compound & symmetry & case & method & remark & result \\
\hline
monoclinic ordered MgS$_{0.8}$Se$_{0.2}$ & No. 12 & - & DFT-r2SCAN & - & formation energy -1.64 eV atom⁻¹ \\
rhombohedral CdPbTe$_2$ & No. 166 & - & DFT-r2SCAN & - & Hill shear modulus 19.78 GPa; E$_{VRH}$ 52.13 GPa; second-order elastic constant C$_{11}$ 73.39 GPa; second-order elastic constant C$_{12}$ 34.74 GPa; second-order elastic constant C$_{13}$ 35.97 GPa; second-order elastic constant C$_{33}$ 69.54 GPa \\
Sc2HfIr2 & P-3m1 & - & DFT (LDA) & - & formation energy -0.84 eV atom⁻¹ \\
rhombohedral Au$_2$GaSb & No. 160 & - & DFT-HSE06 & - & formation energy -0.06 eV atom⁻¹ \\
orthorhombic BaMo$_2$O$_4$ & No. 63 & - & DFT-PBEsol & - & formation energy -1.94 eV atom⁻¹ \\
tetragonal ordered Hf$_{0.5}$Ti$_{0.5}$Al & No. 123 & - & DFT-PBEsol & - & electron-phonon resistivity at 300 K 23.2 μΩ cm \\
zinc-blende MgSe & No. 216 & -0.8% biaxial strain in the (001) plane & vdW-DF-C09 & - & strain energy 0.477 meV atom⁻¹; mean in-plane stress σ$_∥$ (positive = tensile) -0.364 GPa \\
trigonal TiSnPtSe$_6$ & No. 149 & at 3 GPa & rVV10 & - & cell volume per atom 22.9 Å³ per atom \\
rhombohedral CdSnTe$_2$ & No. 166 & on the lattice of MgSnTe2 & DFT-PBEsol & - & phonon-limited basal-plane resistivity at 300 K 66.56 μΩ cm; c-axis ρ$_e$-ph at 300 K 66.83 μΩ cm; λ 0.633; electronic MFP λ$_e$ (T = 300 K) 4.585 nm \\
Zr8Sn3Ge & P422 & - & DFT-PBEsol & - & bulk modulus 114 GPa \\
trigonal PtPbSbO$_6$ & No. 149 & - & optB88-vdW & - & formation energy -1.23 eV atom⁻¹ \\
tetragonal BaCu$_2$BP & No. 107 & - & SevenNet-l3i5 (machine-learned potential) & - & Hill shear modulus 28.52 GPa; E$_{VRH}$ 74.50 GPa; second-order elastic constant C$_{11}$ 140.8 GPa; second-order elastic constant C$_{12}$ 19.74 GPa; second-order elastic constant C$_{13}$ 47.34 GPa; second-order elastic constant C$_{33}$ 76.92 GPa \\
orthorhombic InZnRhO$_4$ & No. 74 & - & DFT-r2SCAN & - & electron band mass 0.51 m0 \\
rhombohedral MgZn$_3$S$_2$Se$_2$ & No. 160 & +1% uniaxial strain along [0001] & r2SCAN+D3(BJ) & - & computed direct band gap 2.066 eV \\
rhombohedral RbSr$_2$O$_6$At & No. 148 & - & PET-MAD-S 1.6 (machine-learned potential) & - & cell volume per atom 17.8 Å³ per atom \\
tetragonal MgBeSi$_2$As$_4$ & No. 82 & - & DFT-PBEsol & without LO-TO splitting & maximum zone-center phonon frequency (no LO-TO splitting) 478 1/cm \\